With r2SCAN, we obtain for an O atom (bonded to 2 In, 1 Ga and 1 Zn; 3.97 Å from the defect) at interstitial H (charge +1; as a hydroxyl; nearest metals Zn at 2.5 Å, Zn at 2.6 Å, Zn at 2.6 Å, In at 2.7 Å and In at 3.2 Å) in amorphous InGaZnO4 of low density (5.24 g/cm³) (remark: not checked against measurements; a learned potential made the glass; includes a lasting rearrangement of the glass; without the cell's charged background, about 0.2 eV higher per unit of positive charge; with the core hole its sign may differ) an initial-state O 1s binding energy relative to the average for oxygen in the defect-free film of -0.02 eV and a change in the atom's initial-state O 1s binding energy on introducing the defect of -0.11 eV. With rev-vdW-DF2//r2SCAN+rVV10, we obtain for the reaction Si* + F* + H(Me2amd)(g) → Si(Me2amd)* + HF(g) (Me2amd = N,N'-dimethylacetamidinate) at a top Si atom (originally bonded to 3 O and 1 F) on α-cristobalite SiO2(101) with an F coverage of 4.9 nm⁻² (in-plane supercell area: 1.63 nm2) (remark: not checked against measurements) an energy of reaction for ligand uptake of 0.72 eV.